Calculated properties

formula  space group  theory  result
gadolinium iodate (Gd(IO3)3)  No. 14  r²SCAN  average electron effective mass 2.70 m0
Cu2AgAu2Al2  C2/m  r²SCAN  electronic density of states N(EF) with SO coupling 0.25 per eV per atom